Calculated properties

## clean Si(100)-p(2×2) buckled-dimer surface after addition of 3.4 HBr per nm², recoil ejection of Br from the surface, topmost Br, bonded to 1 surface Si atom, initial velocity along the outward normal, 1.18 nm² supercell, T = 0 K
PBEsol on r2SCAN geometries results
remark: the same calculation in r2SCAN missed its lab check on differences between elements' cohesive energies
frozen-atom removal energy (to take neutral Br far away with every atom frozen): 3.84 eV

## reaction of adsorbed AlI with adsorbed H to form adsorbed Al and adsorbed HI on Mo(321)
r2SCAN+rVV10//rev-vdW-DF2 results
remark: this method puts whole depositions too far uphill
reaction energy (each species adsorbed separately): 2.36 eV

## thermal ALD of CoSi on Co/Si-terminated CoSi(100) from Co2(CO)8, then SiH2I2, doses: 10 Pa for 2 s then 100 Pa for 10 s, with 5 s purges
a mean-field microkinetic model on rev-vdW-DF2 (worse than guessing on published processes) results
remark: this model missed its lab check; growth from the precursor alone may be false; the model has no sink for the precursor's carbon, so any that stays limits growth; some by-products' volatility is assumed; by-products leave only because the model's crowding weakens their binding; self-limited growth, off the film's composition, with solid SiO2 favoured
net Co growth per cycle (100 °C): 0.94 atoms/nm²
net Si growth per cycle (100 °C): 1.9 atoms/nm²

## zinc-blende SiC, vanadium substitutional on C, charge state +3, V relaxed off-center, resembling an interstitial–vacancy pair
HSE06 (partly with r2SCAN force constants) + T-matrix results
remark: not checked against measurements; the defect's scattering is probably a little low; a weak resonance can come from the cell's size
resonant phonon-scattering frequency: 4.3 THz

## rutile SnO2 [P42/mnm], In on Sn's site next to interstitial H, in its lowest form at each charge
hybrid DFT (HSE06) results
remark: not checked against measurements
relaxation volume (charge 0): 6.2 Å³
slope of the formation energy with tensile biaxial strain in the (001) plane (charge 0): -102 meV/%
slope of the formation energy with tensile strain under uniaxial stress along [100] (charge 0, minimum over orientations): -45 meV/%
slope of the formation energy with tensile strain under uniaxial stress along [100] (charge 0, maximum over orientations): 3 meV/%

## 180° domain wall on the (010) plane of Pca2_1 Zr0.75Hf0.25O2, with the tetragonal pattern kept and the polar layers shifted by half a cell, cations ordered with one Hf in each 12-atom cell
HSE06 on r2SCAN+rVV10 geometries results
remark: not checked against measurements
calculated band gap (of a single domain, on the supercell's k-mesh): 5.59 eV
calculated band gap (with the walls, on the supercell's k-mesh): 5.46 eV
valence band edge relative to a single domain's: 0.12 eV
conduction band edge relative to a single domain's: -0.01 eV

## reaction IrOF3(g) + e⁻ → IrF3(g) + O⁻(g)
PBE0-D3(BJ)//ωB97X-D3(BJ) results
remark: not checked against measurements
thermochemical threshold energy at 0 K: 2.49 eV

## amorphous indium gallium zinc oxide with an atomic ratio of In:Ga:Zn = 3:1:1, In atom (bonded to 5 O at 2.08 to 2.25 Å), sample 4, generated by quenching, no defect introduced
LAK on r2SCAN geometries results
remark: such values missed their lab check, which had only other elements; a learned potential made the glass
quadrupole coupling C_Q of ¹¹⁵In: 295 MHz

## In-Zn-O in the amorphous phase (In:Zn at. ratio 1:1), interstitial H (charge 0; as H on metal; nearest metals Zn at 1.6 Å, Zn at 1.9 Å, In at 2.4 Å, Zn at 3.1 Å and Zn at 3.2 Å)
HSE06 on r2SCAN geometries results
remark: not checked against measurements; a learned potential made the glass; the structure isn't a minimum in HSE06; this form is never the stable one in HSE06
standard deviation of the whole ESR pattern from In, Ga and H hyperfine splittings: 17.5 mT
standard deviation of the whole ESR pattern from In, Ga and H hyperfine splittings (without the nucleus that adds most): 13.7 mT
participation ratio of the spin (as a share of a cell of about 160 atoms): 0.056

## GaN (hexagonal, P63mc) with 6.25% Si occupancy on the N site (2.7×10²¹ cm⁻³), non-SOC calculation, ordered array of neutral impurities, host at its undoped r2SCAN lattice constants
TASK on r2SCAN geometries results
remark: not checked against measurements; the valence band edge is ill-defined
calculated mean energy of the second-lowest minority-spin impurity band in the gap (above the valence band edge): 1.00 eV
calculated bottom of the second-lowest minority-spin impurity band in the gap (above the valence band edge): 0.74 eV
calculated top of the second-lowest minority-spin impurity band in the gap (above the valence band edge): 2.21 eV
filling of the second-lowest minority-spin impurity band in the gap: 83 %
share on Si of the second-lowest minority-spin impurity band in the gap: 24 %
share on Si's neighbors of the second-lowest minority-spin impurity band in the gap: 30 %

## aqueous-phase [LaF(OH)(H2O)6]+, distorted dodecahedral, singlet
ωB97M-V/SMD//B3LYP-D4 with no outer waters results
intrinsic atomic orbital charge on La: 1.71 e
intrinsic atomic orbital charge on the F ligand: -0.70 e
mean intrinsic atomic orbital charge per water ligand: 0.10 e
intrinsic atomic orbital charge on the hydroxide ligand: -0.62 e
intrinsic atomic orbital charge on the most positive H: 0.427 e

## gas-phase dissociative ionization e⁻ + MoCl3(NMe2) → MoCl2(NMe2) + Cl⁺ + 2 e⁻
ωB97M-V//ωB97X-D3(BJ) results
remark: not checked against measurements
thermochemical threshold energy at 0 K: 16.37 eV

## Ru [P63/mmc], cleavage through a sheet of S on Ru sites in the (0001) plane, 3.95 S per nm² or 1 per 4 primitive cells of the plane, neutral cell, cut between atomic planes 2.13 Å apart
PBEsol on rescaled r2SCAN geometries results
remark: the same calculation in r2SCAN missed its lab check
change in the relaxed work of separation per S atom (its segregation energy from the crystal to the new surface, negative if it embrittles): -2.31 eV
relative change in the relaxed work of separation (from the pure crystal's): -24.1 %

## aqueous conversion of [Cr(H2O)6]²⁺ (octahedral, quintet) to [Cr(H2O)4]²⁺ (square planar, quintet), mass-balanced with liquid-phase water
PBE0-D3(BJ)/SMD//B3LYP-D4 with no outer waters results
remark: not checked against measurements
standard Gibbs energy change at 25 °C: 12.7 kJ/mol

## Sn-doped orthorhombic Pbcn HfO2 with 12.5% of cation sites doped, zero pressure, one Hf28Sn4O64 SQS
r2SCAN+rVV10 results
volume per cation site: 36.29 Å³

## amorphous indium gallium zinc oxide with an atomic ratio of In:Ga:Zn = 1:2:1, O atom (bonded to 1 In, 1 Ga and 1 Zn; 2.85 Å from the defect) at interstitial H (charge +1; as a hydroxyl; nearest metals Zn at 2.3 Å, Ga at 2.5 Å, In at 2.7 Å, Zn at 2.8 Å and Ga at 3.0 Å)
HSE06 on r2SCAN geometries results
remark: such values missed their lab check; a learned potential made the glass; includes a lasting rearrangement of the glass
quadrupole coupling C_Q of ¹⁷O: 5.75 MHz

## loss of one H atom from adsorbed SiH2F2 to the surface, forming SiHF2* and H*, on Si-terminated CoSi2(111)
harmonic transition-state theory on optB88-vdW//rev-vdW-DF2 results
remark: the same calculation in rev-vdW-DF2 missed its lab check on barriers; the saddle is mainly another motion than the bond's breaking
log10 of the forward rate constant in s⁻¹ (200 °C): 7.6
log10 of the forward rate constant in s⁻¹ (300 °C): 8.3
log10 of the forward rate constant in s⁻¹ (400 °C): 8.9
log10 of the backward rate constant in s⁻¹ (300 °C, per site at unit coverages): 2.1
log10 of the reaction probability per collision from the gas (300 °C): -4.6

## β-Si3N4, interstitial Rh atom, charge-state-specific ground-state geometry
DD-r2SCAN results
remark: the supercell may bias an open shell's anisotropy; not checked against measurements
slope of the formation energy with tensile biaxial strain in the (001) plane (charge +1, Fermi level at the valence band top): -100 meV/%
slope of the formation energy with tensile strain under uniaxial stress along [100] (charge +1, Fermi level at the valence band top): -29 meV/%

## Co(NO)/Co(0001)
rev-vdW-DF2 results
remark: a ligand is bound by another atom than usual
shortest bond from adsorbate Co to surface Co: 2.25 Å
shortest bond from adsorbate N to surface Co: 1.85 Å
Co-O bond length within the adsorbate: 1.97 Å
N-O bond length within the adsorbate: 1.31 Å

## gas-phase dissociative electron attachment e⁻ + Ta(NtBu)Br2 → Ta(NtBu)Br + Br⁻
PBE0-D3(BJ)//ωB97X-D3(BJ) results
remark: not checked against measurements; a ground state's spin is unsure
thermochemical threshold energy at 0 K: 1.42 eV

## initial intermediate in aqueous-phase Ga–O bond breaking by HF2⁻ in the GaF2(H2O)–OGa(OH)2(H2O) cluster model of Ga2O3, 3 further explicit waters, etchant at 1 mol/L, a path on which the metal first binds the new group; at this point: with the bond whole and a new group other than water on the metal
ωB97M-V/SMD//B3LYP-D4 results
Ga-O Wiberg bond order (bond to the leaving group): 0.38
intrinsic atomic orbital charge on the central Ga: 1.36 e
intrinsic atomic orbital charge on the leaving O: -0.83 e

## isolated neutral S–Xe atom pair, lowest electronic state found, interaction energy divided by the bare nuclear Coulomb repulsion
scalar-relativistic r2SCAN results
remark: not checked against measurements
screening function (0.25 Å apart): 0.181
screening function (0.3 Å apart): 0.145
screening function (0.35 Å apart): 0.114
screening function (0.4 Å apart): 0.0917
screening function (0.45 Å apart): 0.0751
screening function (0.5 Å apart): 0.0627

## aqueous-phase rupture of the Si–O linkage in SiF3-OGe(OH)3, a cluster mimicking the oxide on SiGe, by the OH⁻ anion, 3 extra explicit H2O, [etchant] = 1 M, associative pathway
ωB97M-V/SMD//B3LYP-D4 results
remark: this method missed its lab check
Gibbs energy barrier at 25 °C (largest rise from the reactants or any minimum reached first): 62.8 kJ/mol
log10 of the Eyring rate per bond in s⁻¹ (25 °C, 1 mol/L of etchant): 1.8

## monoclinic HfO2 [P2_1/c, monoclinic], interstitial Ta atom, charge +2, spin 1/2, about C1 symmetry, nucleus: Hf with 7 O at 2.11 to 2.24 Å and 1 Ta at 2.76 Å, 2.76 Å from the atom with the most spin
PBEsol on HSE06 geometries results
net spin on the atom (in its Voronoi cell): 0.160 electrons

## bare Rh(111) surface, C atom (bonded to 2 H, and to 3 Rh of the surface) of intact adsorbed CH2, adsorbate coverage of 1.01 per nm²
r2SCAN+rVV10 results
remark: at best metastable, as a reacted form is lower
shortest bond length C-H: 1.10 Å
longest bond length C-H: 1.21 Å
shortest bond length C-Rh (to the surface): 2.00 Å
longest bond length C-Rh (to the surface): 2.16 Å
height above the adsorbate-free surface's top heavy atom: 1.4 Å

## bare TiN(100) surface, reaction MoF6 → MoF5* + F*, 1.16 nm² periodic slab model
r2SCAN+rVV10 results
remark: this method missed its lab check on barriers; a structure isn't fully relaxed; the path was followed in a higher electronic state
activation barrier (from the adsorbed state): 0.38 eV
transition-state energy (relative to the separated reactants): -4.57 eV

## shorted ZrO2-based FeCAP (Pca21 phase, (111) orientation) with Ir(111) electrodes, sharp-interface monodomain model, 6 cation planes, fcc Ir strained to the film's in-plane cell, cubic fluorite reference for P
r2SCAN+rVV10 results
remark: this method missed its lab check; includes any change in the interface's bonding
change in the electron barrier on polarization switching (pointing away from the electrode minus toward it): -0.20 eV
change in the electron barrier on polarization switching (pointing away from the electrode minus toward it, scaled to a thick film): -0.18 eV
effective screening length: -0.025 Å

## isolated neutral Cs–Re atom pair, b = 0 trajectory on the lowest electronic state found, as a function of relative translational energy
scalar-relativistic Hartree-Fock results
remark: not checked against measurements
distance of closest approach (at 300 eV): 1.027 Å
distance of closest approach (at 1000 eV): 0.765 Å
distance of closest approach (at 3000 eV): 0.562 Å

## vacant Ge site near the interface between a SiO2 layer and the underlying Si0.75Ge0.25(001) held at the in-plane lattice constant of Si, 7.7 Å into Si0.75Ge0.25 from interface no. 1, site having 1 Ge and 3 Si atoms as bonding partners
hybrid DFT (HSE06) results
remark: one site in one model; not converged with the cell's size; this method missed its lab check
vertical level above valence band of Si0.75Ge0.25 (charge 0 to -1): 0.57 eV
relaxation energy after the vertical transition (charge 0 to -1): 0.23 eV
vertical level above valence band of Si0.75Ge0.25 (charge -1 to 0): 0.13 eV
relaxation energy after the vertical transition (charge -1 to 0): 0.21 eV
mass-weighted displacement ΔQ between the charge states (0/-1): 9.5 amu^½ Å

## tetragonal (P42/nmc) ZrO2 with Gd on 12.5% of the cation sites and compensating vacancies on 3.12% of the O sites, stress-free, one quasi-random Zr28Gd4O62 cell
r2SCAN+rVV10 results
volume per cation site: 34.12 Å³

## gas-phase reaction SiH3N(CH3)2 → SiH3NCH3 + CH3
a collision-limit estimate on ωB97M(2)//PBE0-D3(BJ) with Lindemann falloff results
remark: not checked against measurements
log10 of an upper bound on the rate constant in s⁻¹ (300 °C, in 100 Pa of N2): -13.6

## wurtzite AlN co-doped with Ga (12.5% of cation sites) and Lu (12.5% of cation sites), fully relaxed, single Al36Ga6Lu6N48 SQS, single domain
DFT (PBEsol) results
remark: not checked against measurements
piezoelectric constant e33: 1.65 C/m²
piezoelectric constant e31: -0.64 C/m²
piezoelectric constant e15: -0.34 C/m²
piezoelectric constant e31,f of a clamped film: -1.30 C/m²